Ti3AlO [Cmcm]
functional: anisotropic Eliashberg theory in r2SCAN
anisotropic Eliashberg T_c (r2SCAN, with any spin-orbit correction): 0.5 K

RbBSe3 [P21/c]
functional: DFT (r2SCAN)
lattice thermal conductivity along the a axis at 300 K from the Boltzmann transport equation with r2SCAN: 0.35 W/(m K)
lattice thermal conductivity along the b axis at 300 K (BTE, r2SCAN): 0.33 W/(m K)
c-axis lattice thermal conductivity at 300 K from the Boltzmann transport equation with r2SCAN: 0.86 W/(m K)
Λ_50 at 300 K (phonon BTE, r2SCAN): 7.9 nm
isotopically pure average lattice thermal conductivity at 300 K (r2SCAN, BTE): 0.52 W/(m K)
proportion of heat-carrying phonon scattering due to four-phonon interactions in an r2SCAN BTE calculation at 300 K: 14.0 %

Zn2Ge2AsP3 [C2, monoclinic], temperature: 300, carriers: electrons, doping: 19
functional: AMSET, without screening, in r2SCAN with spin-orbit coupling
μ_n at 300 K from AMSET: 703 cm² V⁻¹ s⁻¹
AMSET-predicted Seebeck coefficient α at 300 K for 10¹⁹ cm⁻³ electron doping: -306 μV/K

LiAg3 [I4/mmm]
functional: DFT (r2SCAN)
intraband plasma energy at the r2SCAN level: 7.78 eV
electrical resistivity of a square nanowire 8 nm wide at 300 K (r2SCAN): 13.7 μΩ·cm
ρ_ph(77 K) from Ziman's formula with r2SCAN: 0.65 μΩ·cm
Drude mean free time of electrons at 300 K from the r2SCAN functional: 21.3 fs
temperature coefficient of the phonon-limited resistivity at 300 K in r2SCAN: 0.363 % per K
ρ_max/ρ_min over crystal directions in r2SCAN: 1.09

TlAgPd [P6_3/mmc, hexagonal]
functional: r2SCAN+rVV10
shear modulus μ: 20 GPa
Young modulus: 57 GPa

CClF3 [Cmc2_1, orthorhombic], (111) surface plane
functional: r2SCAN+rVV10
specific surface energy: 0.1 J/m^2

CuNi4La2B4 [C2/m, monoclinic]
functional: DFT (r2SCAN)
room-temperature resistivity: 86 μΩ·cm

chalcopyrite SnMgAs2
functional: PBEsol, with HSE06's band energies
share of electron resistivity from LA and TA phonon scattering (nearest 5%): 0.00 %
τ_m (electrons): 220 fs
best-axis electron mobility from a full-matrix-element calculation: 3700 cm² V⁻¹ s⁻¹
magnitude of the Seebeck coefficient at an electron concentration of 10¹⁸ cm⁻³ in that model: 170 μV/K
DOS effective mass m*_d of electrons with HSE06 band energies: 0.10 mₑ
μ_n in the basal plane of a hexagonal, trigonal or tetragonal structure: 3700 cm² V⁻¹ s⁻¹